Simulation summary

* Ti3SiC2 [P63/mmc], Sb migration by the interstitial mechanism: optB86b-vdW on r²SCAN geometries (remark: not checked against measurements; a lower path may be missing) Em in the (001) plane 1.61 eV, highest saddle-point energy along the Sb diffusion path relative to bulk Sb 3.19 eV
* diffusion of the pair of substitutional Al and a vacancy on Si sites along the Σ11 (113)[1-10] symmetric tilt grain boundary in fluorite NiSi2: r2SCAN meta-GGA (remark: not checked against measurements) migration barrier Em, [11̄0] direction 2.13 eV, migration barrier Em, [332̄] direction 2.79 eV, migration barrier along the easiest direction, referenced to bulk 0.68 eV, migration barrier in the easiest direction minus the bulk's, plus the segregation energy 0.14 eV
* TiTaN2 [I41/amd], Re migration by the interstitial mechanism, an ordered alloy: optB86b-vdW on r²SCAN geometries (remark: not checked against measurements) activation energy for migration in the [100] direction 1.24 eV, barrier to long-range 3D migration 1.33 eV, highest saddle-point energy along the Re diffusion path relative to bulk Re 10.34 eV
* Ta (tantalum metal) [Im3̄m], Be diffusing interstitially: RPBE on r²SCAN geometries (remark: not checked against measurements; activation energies built on it missed their lab check) barrier to long-range 3D migration 0.26 eV
* RuSi (ruthenium monosilicide) [Pm3̄m], Sn diffusing by the vacancy mechanism, on the Si sublattice, in a pair with one Si vacancy: PBEsol on r²SCAN geometries (remark: not checked against measurements; activation energies built on it missed their lab check) barrier to long-range 3D migration 2.58 eV, peak energy of the highest impurity–vacancy exchange step, measured from the most strongly bound impurity–vacancy pair 2.58 eV
* OsAl [Pm3̄m], Ca diffusing by the vacancy mechanism, on the Al sublattice, in a pair with one Al vacancy: optB86b-vdW on r²SCAN geometries (remark: not checked against measurements; an upper bound; activation energies built on it missed their lab check) barrier to long-range 3D migration 4.12 eV, peak energy of the highest impurity–vacancy exchange step, measured from the most strongly bound impurity–vacancy pair 3.12 eV
* ZrB₂ (zirconium diboride) [P6/mmm], Li diffusing interstitially: RPBE on r²SCAN geometries (remark: not checked against measurements) Em in the (001) plane 0.97 eV, barrier to long-range 3D migration 1.82 eV
* Ni₂Si (dinickel silicide) [Pnma], Be diffusing interstitially, lattice parameters b < a < c: RPBE on r²SCAN geometries (remark: not checked against measurements) activation energy for migration in the [010] direction 0.52 eV, Em in the (100) plane 0.80 eV, barrier to long-range 3D migration 0.85 eV, highest saddle-point energy along the Be diffusion path relative to bulk Be 2.48 eV